{"compound": "AlSi31", "space_group": "I-43m", "system": "(411) surface", "method": "r²SCAN", "surface energy [J/m2]": 1.54}
{"compound": "orthorhombic Sc₂Au intermetallic", "space_group": "No. 62", "system": "(101) slab", "method": "LDA", "surface energy [J/m2]": 1.59}
{"compound": "tetragonal ScIn₃ intermetallic", "space_group": "No. 139", "system": "(101) slab", "method": "r²SCAN+rVV10", "surface energy [J/m2]": 1.05}
{"compound": "Ba2CuO2I", "space_group": "R-3m", "system": "(10-14) surface", "method": "r²SCAN+rVV10", "surface energy [J/m2]": 0.45}
{"compound": "(110) cubic Zn₁₆OS₁₅ surface", "space_group": "No. 217", "method": "r²SCAN", "surface energy [J/m2]": 0.54}
{"compound": "(100) cubic Zn₁₆S₁₅Cl surface", "space_group": "No. 217", "method": "r²SCAN", "surface energy [J/m2]": 0.55}
{"compound": "(001) cubic magnesium iron oxide Mg₂₆FeO₂₇ surface", "space_group": "No. 225", "method": "r²SCAN", "surface energy [J/m2]": 1.10}
{"compound": "tetragonal Zn₃Al intermetallic", "space_group": "No. 139", "system": "(112) slab", "method": "r²SCAN+rVV10", "surface energy [J/m2]": 0.79}
{"compound": "cubic LiSc₂Re intermetallic", "space_group": "No. 225", "system": "(111) slab", "method": "r²SCAN", "surface energy [J/m2]": 1.31}
{"compound": "(102) tetragonal thorium magnesium germanide ThMg₂Ge₂ surface", "space_group": "No. 123", "method": "r²SCAN", "surface energy [J/m2]": 1.01}
{"compound": "orthorhombic Y₂Ir₂Al intermetallic", "space_group": "No. 71", "system": "(013) slab", "method": "r²SCAN", "surface energy [J/m2]": 1.49}